Simulation summary

[SevenNet-l3i5 (machine-learned potential)] Sn2ZnO3 [P4/nmm] (remark: doubtful: it includes the strain energy of another functional's geometry): formation energy per atom = -1.21 eV/atom
[GW (G0W0 from PBE)] zinc-blende BP: calculated Eg = 1.95 eV [measured: band gap = 2.0 eV (298 K)]
[r²SCAN] ordered Mg0.4Zn0.6O [Imm2], biaxial ε∥ = -0.5%, (001) plane: direction-averaged hole mass mh (harmonic mean) = 1.218 mₑ, E_strain = 0.216 meV/atom, average of the two in-plane principal stresses (tension taken as positive) = -0.553 GPa
[MACE-MPA-0 (machine-learned potential)] CuFePt2F12 [P-1], under uniaxial strain of -1.5% in the [100] direction: E_strain = 0.371 meV/atom, longitudinal stress in uniaxial tension (+) or compression (−) = -0.565 GPa
[r²SCAN] La2LuAl3O9 [Cmmm], at p = 3 GPa: direction-averaged hole mass mh (harmonic mean) = 0.877 mₑ
[PET-OMAD-S (machine-learned potential)] In2Ga2N3As [Cm]: volume = 15.9 A^3/atom
[rev-vdW-DF2] Al2SbI [P-6m2]: ρ_calc = 3.780 g cm⁻³, avg. NN distance rNN = 2.813 Å, cell length a = 3.946 Å, length of lattice vector c = 19.72 Å, d_avg (Al site to first-shell neighbours) = 2.808 Å
[HSE06] LaGdO2Se [P3m1], same cell size and shape as LaGdO2S: total magnetic moment per atom = 1.40 μB per atom